Computed values

According to r²SCAN molecular dynamics, the recoil ejection of HF from the surface of (101) surface of α-cristobalite SiO<sub>2</sub> bearing 4.9 single silanols per nm², with 3.7 HF per nm² added (kick to the intact HF along the outward normal, no covalent anchoring, F sitting 0.45 Å lower than the highest atom, cell area 1.63 nm², 0 K) (remark: not checked against measurements) has an estimated asymptotic outward kinetic energy of FH(OH<sub>2</sub>) for an initial recoil energy of 1.436 eV of 0.04 eV, an estimated asymptotic outward kinetic energy of FH(OH<sub>2</sub>) for an initial recoil energy of 1.789 eV of 0.26 eV, an estimated asymptotic outward kinetic energy of FH(OH<sub>2</sub>) for an initial recoil energy of 1.913 eV of 0.29 eV and an estimated asymptotic outward kinetic energy of HF for an initial recoil energy of 2.165 eV of 0.44 eV.